First-principles data

* Ta8BC3 [P422]: TPSS (remark: doubtful: it includes the strain energy of another functional's geometry) E$_{mix}$ (ref. Ta$_2$B and Ta$_2$C, both I4/mcm) -3.427 meV atom⁻¹